{"formula": "orthorhombic AuPdMg4La2", "sg": "#38", "xc": "r²SCAN", "C44 [GPa]": 25.8, "C55 [GPa]": 29.3, "C66 [GPa]": 47.0}
{"formula": "monoclinic NiTa2S6", "sg": "#12", "xc": "r2SCAN+rVV10", "C11 [GPa]": 39.7, "C12 [GPa]": 13.0, "C13 [GPa]": 19.3, "C22 [GPa]": 210, "C23 [GPa]": 32.4, "C33 [GPa]": 188}
{"formula": "tetragonal ScCu2Sb2O4Se2", "sg": "#139", "xc": "r2SCAN+rVV10", "C11 [GPa]": 175, "C12 [GPa]": 102, "C13 [GPa]": 34.7, "C33 [GPa]": 103, "C44 [GPa]": 40.6, "C66 [GPa]": 95.9}
{"formula": "hexagonal Cu4NiY", "sg": "#187", "xc": "r²SCAN", "C11 [GPa]": 199, "C12 [GPa]": 96.9, "C13 [GPa]": 91.9, "C33 [GPa]": 237, "C44 [GPa]": 52.5}
{"formula": "hexagonal Cr2AuAgSe4", "sg": "#187", "xc": "r²SCAN", "C11 [GPa]": 88.7, "C12 [GPa]": 29.4, "C13 [GPa]": 47.2, "C33 [GPa]": 238, "C44 [GPa]": 4.0}
{"formula": "Rh3AuGe4", "sg": "Pm", "xc": "r²SCAN", "C44 [GPa]": 78.8, "C55 [GPa]": 88.4, "C66 [GPa]": 81.5, "C15 [GPa]": 2.7, "C25 [GPa]": -1.6, "C35 [GPa]": 4.6}
{"formula": "La3CoAg2", "sg": "Cmmm", "xc": "r²SCAN", "C44 [GPa]": 16.4, "C55 [GPa]": 16.8, "C66 [GPa]": 18.4}
{"formula": "monoclinic CrCaP4O12", "sg": "#15", "xc": "r2SCAN+U", "C11 [GPa]": 51.0, "C12 [GPa]": 28.1, "C13 [GPa]": 29.6, "C22 [GPa]": 91.3, "C23 [GPa]": 47.9, "C33 [GPa]": 61.5}